At the DFT (LDA) level, fluorite-type O₂Sn (remark: doubtful: it includes the strain energy of another functional's geometry) shows an energy relative to the rutile phase of 216.1 meV atom⁻¹.